Simulation summary

- Mg3CdZn4O8 (space group P3m1), neutral O vacancy (site 3 of 8), 48-atom cell: r2SCAN mean radial shift ⟨Δr⟩ of the defect's first neighbours (negative if inward) -0.228 Å, max. displacement of host atoms 0.303 Å
- Ir3NiSi2 (space group P-4m2), neutral Ir vacancy (site 3 of 3), 24-atom cell: r2SCAN mean radial shift ⟨Δr⟩ of the defect's first neighbours (negative if inward) 0.025 Å, max. displacement of host atoms 0.090 Å
- CsSbCl$_6$ (space group R$\bar{3}$), neutral Cl vacancy defect, supercell of 32 atoms: r2SCAN mean radial shift ⟨Δr⟩ of the defect's first neighbours (negative if inward) 0.139 Å, max. displacement of host atoms 0.183 Å
- TaVMn$_2$Ir$_2$Al$_2$ (space group P$\bar{4}$m2), neutral Mn antisite on the vanadium site, supercell of 32 atoms: r2SCAN (remark: doubtful) mean radial shift ⟨Δr⟩ of the defect's first neighbours (negative if inward) 0.008 Å, max. displacement of host atoms 0.027 Å
- Fe$_2$CoPt$_2$Ni$_3$ (space group P4mm), neutral Ni antisite on the Pt site, supercell of 32 atoms: r2SCAN mean radial shift ⟨Δr⟩ of the defect's first neighbours (negative if inward) -0.044 Å, max. displacement of host atoms 0.064 Å
- BeAgVO$_4$ (space group I$\bar{4}$), neutral Be antisite on the Ag site, supercell of 35 atoms: r2SCAN mean radial shift ⟨Δr⟩ of the defect's first neighbours (negative if inward) -0.515 Å, max. displacement of host atoms 0.528 Å
- AgMnTiS$_4$ (space group Imma), neutral Ti antisite on the Mn site, supercell of 28 atoms: PBEsol mean radial shift ⟨Δr⟩ of the defect's first neighbours (negative if inward) 0.063 Å, max. displacement of host atoms 0.093 Å
- MnCo$_4$In (space group F$\bar{4}$3m), neutral Mn vacancy defect, supercell of 24 atoms: r2SCAN mean radial shift ⟨Δr⟩ of the defect's first neighbours (negative if inward) -0.005 Å, max. displacement of host atoms 0.125 Å